formula, symmetry, system, method, remark, E_f [eV]
ordered Ta₀.₅Nb₀.₅Al, "P4/mmm, tetragonal", "neutral Nb-on-Ta antisite (Nb(Ta)), 32-atom supercell, elemental reference states", PET-OMat-S (machine-learned potential), -, -0.13
CaCu₂SiS₄, "I-42m, tetragonal", "neutral interstitial Ar atom (Arᵢ), 32-atom supercell, elemental reference states", DFT (PBEsol), -, 2.79
intermetallic SrPt₃Ga₂, "P6/mmm, hexagonal", "neutral Sr vacancy defect (Vac(Sr)), 36-atom supercell, elemental reference states", r²SCAN+SOC, -, 3.30
In₈P₆AsSb, "Pm, monoclinic", "neutral P vacancy defect (Vac(P)) (site 4 of 6), 32-atom supercell, elemental reference states", MACE-MPA-0+D3(BJ) (machine-learned potential), -, 1.86
Zr₄GeP₂, "P2₁/m, monoclinic", "neutral Zr vacancy defect (Vac(Zr)) (next to 4 P), 28-atom supercell, elemental reference states", PET-OMAD-S (machine-learned potential), -, 3.69
MgFe₆Ge₆ (magnesium iron germanide), "P6/mmm, hexagonal", "neutral Ge vacancy defect (Vac(Ge)) (site 2 of 3), 39-atom supercell, elemental reference states", DFT (PBEsol), -, 2.03
MgScCo₄B₄ (magnesium scandium cobalt boride), "P4/mmm, tetragonal", "neutral Co-on-B antisite (Co(B)) (site 1 of 2), 40-atom supercell, elemental reference states", HSE06 hybrid DFT, doubtful: it includes the strain energy of another functional's geometry, 2.66
Y₂Ni₄Ga₃Si (yttrium nickel gallium silicide), "P-4m2, tetragonal", "neutral Ni vacancy defect (Vac(Ni)) (site 2 of 3), 30-atom supercell, elemental reference states", HSE06 hybrid DFT, doubtful: it includes the strain energy of another functional's geometry, 0.90
VW₂MoSi₈ (vanadium tungsten molybdenum silicide), "P4/mmm, tetragonal", "neutral Si-on-Mo antisite (Si(Mo)), 48-atom supercell, elemental reference states", MACE-MPA-0 (machine-learned potential), -, 4.78
Ta₂WMoN₄ (tantalum tungsten molybdenum nitride), "P3m1, trigonal", "neutral W-on-Ta antisite (W(Ta)) (site 2 of 2), 32-atom supercell, elemental reference states", GAM, doubtful: it includes the strain energy of another functional's geometry, 1.48
In₄PAs₂Sb, "P-42m, tetragonal", "neutral As-on-P antisite (As(P)), 32-atom supercell, elemental reference states", r²SCAN+SOC, doubtful: it includes the strain energy of another functional's geometry, -0.12
intermetallic V₄CrMn, "P4/mmm, tetragonal", "neutral Mn-on-vanadium antisite (Mn(V)) (next to 1 Cr, 4 Mn and 9 V), 24-atom supercell, elemental reference states", r2SCAN meta-GGA, -, 0.46
intermetallic MgAu₅Al, "P4/mmm, tetragonal", "neutral Mg vacancy defect (Vac(Mg)), 28-atom supercell, elemental reference states", DFT (PBEsol), doubtful, 2.28
intermetallic Pt₇Sn, "Fm-3m, cubic", "neutral Pt-on-Sn antisite (Pt(Sn)), supercell size: 32 atoms, chemical potential limit: Pt-rich", HSE06 hybrid DFT, doubtful: it includes the strain energy of another functional's geometry, 0.22
Ba₂IrO₆ (barium iridium oxide), "P6₃mc, hexagonal", "neutral Ir vacancy defect (Vac(Ir)), 54-atom supercell, elemental reference states", PET-OMAD-S (machine-learned potential), -, 10.32
La₂Pd₄GeAs₃, "P-4m2, tetragonal", "neutral As self-interstitial (Asᵢ), 30-atom supercell, elemental reference states", r2SCAN meta-GGA, -, 2.42
CaZrFe₄Si₄ (calcium zirconium iron silicide), "P4/mmm, tetragonal", "neutral Zr-on-Fe antisite (Zr(Fe)), 40-atom supercell, elemental reference states", DFT (PBEsol), -, 1.74
SrAlSi₂ (strontium aluminum silicide), "P-3m1, trigonal", "neutral Al vacancy defect (Vac(Al)), 32-atom supercell, elemental reference states", r²SCAN+SOC, -, 2.58
Mg14GaSn, Amm2, "neutral H interstitial, 32-atom cell, from the pure elements", DFT (PBEsol), -, 0.21
Hf₂ZrTi₂S₁₀ (hafnium zirconium titanium sulfide), "P-3m1, trigonal", "neutral interstitial F atom (Fᵢ), 45-atom supercell, elemental reference states", r²SCAN+rVV10+SOC, doubtful: it includes the strain energy of another functional's geometry, -1.11
AuCu4Sn3, Pmm2, "neutral Sn vacancy (site 1 of 3), 32-atom cell, from the pure elements", GAM, doubtful: it includes the strain energy of another functional's geometry, 1.05
In₇GaTe₃Se₅, "P3m1, trigonal", "neutral Te-on-In antisite (Te(In)) (site 2 of 7), 48-atom supercell, elemental reference states", rVV10, -, 1.83
In₂Ga₂AsSb₃, "Amm2, orthorhombic", "neutral As-on-Sb antisite (As(Sb)) (site 1 of 2), 32-atom supercell, elemental reference states", MS1, doubtful: it includes the strain energy of another functional's geometry, -0.33
Zr₃Pt₄Si₄ (zirconium platinum silicide), "Immm, orthorhombic", "neutral interstitial B atom (Bᵢ), 33-atom supercell, elemental reference states", DFT (PBEsol), -, 2.12
Sr₂CaPd₃Sb₄ (strontium calcium palladium antimonide), "P-4m2, tetragonal", "neutral Pd-on-Sb antisite (Pd(Sb)) (site 2 of 3), 30-atom supercell, elemental reference states", r²SCAN+SOC, doubtful: it includes the strain energy of another functional's geometry, 0.43
intermetallic Ti₇Al₆, "R-3m, rhombohedral", "neutral Ti vacancy defect (Vac(Ti)) (6-fold site), supercell size: 52 atoms, chemical potential limit: Al-rich", HSE06 hybrid DFT, doubtful: it includes the strain energy of another functional's geometry, 0.80
Pt8Au, I4/mmm, "neutral Au-on-Pt antisite (next to 1 Au and 11 Pt), 27-atom cell, Pt-rich", r2SCAN meta-GGA, -, -0.10
intermetallic La₂Pt₄AuSn₃, "P-4m2, tetragonal", "neutral interstitial H atom (Hᵢ), 30-atom supercell, elemental reference states", DFT (PBEsol), -, -0.11
Ga₅AlN₆ (gallium aluminum nitride), "Pm, monoclinic", "neutral N vacancy defect (Vac(N)) (site 6 of 6), 24-atom supercell, elemental reference states", DFT (PBEsol), -, 3.45
LaAgCdP₂ (lanthanum silver cadmium phosphide), "P3m1, trigonal", "neutral Cd-on-P antisite (Cd(P)) (next to 1 Ag, 3 Cd and 3 La), 30-atom supercell, elemental reference states", DFT-LDA, doubtful: it includes the strain energy of another functional's geometry, 2.34
Zr₂TiC₃ (zirconium titanium carbide), "I4/mmm, tetragonal", "neutral Ti vacancy defect (Vac(Ti)), 30-atom supercell, elemental reference states", DFT (PBEsol), -, 8.80
KNa₂AsI₆, "R3, rhombohedral", "neutral K vacancy defect (Vac(K)), 40-atom supercell, elemental reference states", PET-OMat-S (machine-learned potential), -, 3.02